[GGA-PBEsol] triclinic CuAgCdGeSTe3 (P1, triclinic): formation energy referenced to the Cm phases of Cu2CdGeSTe3 and Ag2CdGeSTe3 = -1.357 meV atom⁻¹